According to r2SCAN+rVV10, tetragonal Li3Ba2HgSb4 (space group P-4m2) has a Re εr at 633 nm wavelength of 7.8 and an imaginary part of the relative permittivity at 633 nm of 7.6.
According to r2SCAN, orthorhombic Sc2CoSn6 (space group Cmmm) has a Re εr at 633 nm wavelength of 0.93 and an imaginary part of the relative permittivity at 633 nm of 27.
According to r2SCAN+rVV10, monoclinic CdBiSb (space group C2) has a Re εr at 633 nm wavelength of -4.1 and an imaginary part of the relative permittivity at 633 nm of 40.
According to r2SCAN, tetragonal La2Au4Ge3Sb (space group P-4m2) has a Re εr at 633 nm wavelength of -0.28 and an imaginary part of the relative permittivity at 633 nm of 22.
At the r2SCAN level, cubic Nb4Al2C (space group Fd-3m) shows a Re εr at 633 nm wavelength of -0.98 and an imaginary part of the relative permittivity at 633 nm of 23.
At the r2SCAN level, orthorhombic La3RuC3 (space group Cmcm) shows a Re εr at 633 nm wavelength of 8.5 and an imaginary part of the relative permittivity at 633 nm of 11.
According to r2SCAN, rhombohedral HfAg2Zn9 (space group R-3m) has a Re εr at 633 nm wavelength of 3.7 and an imaginary part of the relative permittivity at 633 nm of 26.
According to r2SCAN, Y2Pt4In3Si (space group P-4m2) has a Re εr at 633 nm wavelength of -5.3 and an imaginary part of the relative permittivity at 633 nm of 15.
According to r2SCAN, rhombohedral HfZr3Mo8 (space group R3m) has a Re εr at 633 nm wavelength of 0.94 and an imaginary part of the relative permittivity at 633 nm of 41.
According to r2SCAN, YBi2Cu2O4Se2 (space group I4/mmm) has a Re εr at 633 nm wavelength of 7.5 and an imaginary part of the relative permittivity at 633 nm of 1.8.
At the r2SCAN level, Pt5AgGe (space group P4/mmm) shows a Re εr at 633 nm wavelength of -13 and an imaginary part of the relative permittivity at 633 nm of 22.
At the r2SCAN+rVV10 level, monoclinic Y6CTe5 (space group C2/m) shows a Re εr at 633 nm wavelength of 3.9 and an imaginary part of the relative permittivity at 633 nm of 4.0.
According to r2SCAN, tetragonal La3YIn12 (space group P4/mmm) has a Re εr at 633 nm wavelength of -19 and an imaginary part of the relative permittivity at 633 nm of 24.
According to r2SCAN, orthorhombic Sc2TaRh3 (space group Cmmm) has a Re εr at 633 nm wavelength of -2.1 and an imaginary part of the relative permittivity at 633 nm of 13.
According to r2SCAN, Ca2LaSnN (space group P4/mmm) has a Re εr at 633 nm wavelength of 9.9 and an imaginary part of the relative permittivity at 633 nm of 8.5.
At the r2SCAN level, Sr2NiPt3Ge4 (space group P-4m2) shows a Re εr at 633 nm wavelength of -9.1 and an imaginary part of the relative permittivity at 633 nm of 12.